* non-crystalline SiC hydrogenated to 42 at.% H (cell formula Si40C44H60), reaction Si-Si + H2O → Si-OH + H-Si of one molecule with one Si-Si bond, at one 2.39 Å bond picked for a low transition state, with the attacked Si bonded to 2 C and 2 Si, and the leaving Si to 1 H, 2 C and 1 Si at angles of 98°, 116° and 116° to the bond, in the product: r2SCAN+rVV10 (remark: the glass is a bond-switching model) distance from the attacked Si to the leaving Si 3.63 Å, distance from the attacked Si to the molecule's O 1.66 Å, distance from the molecule's O to the transferred H 2.37 Å, distance from the leaving Si to the transferred H 1.48 Å
* hydrogenated amorphous silicon, with 10% H (modelled as H12Si108), reaction Si-Si + HF → Si-F + H-Si of one molecule with one Si-Si bond, at one 2.36 Å bond picked as typical, with the attacked Si bonded to 4 Si, and the leaving Si to 4 Si at angles of 88°, 102° and 111° to the bond, in the product: r2SCAN+rVV10 (remark: a learned potential made the glass; other bonds change too) distance from the attacked Si to the leaving Si 3.25 Å, distance from the attacked Si to the molecule's F 1.78 Å, distance from the molecule's F to the transferred H 2.55 Å, distance from the leaving Si to the transferred H 1.54 Å